Calculated properties

Formula & System & Theory & Remark & log10 of the reactive sticking coefficient at 300 °C, neglecting site blocking by the layer \\
\hline
reaction Mo((CH3)3CN)2(N(CH3)2)2* → Mo((CH3)3CN)(N(CH3)2)2* + (CH3)3CN* on Mo(110) precovered with 1.1 (CH3)3CN per nm² & A = 1.75 nm² & harmonic transition-state theory on optB88-vdW//rev-vdW-DF2 & the same calculation in rev-vdW-DF2 missed its lab check on clean surfaces' barriers; only an estimate, as no saddle converged; may be too fast, as any rise to the separated fragments isn't counted & 0.0 \\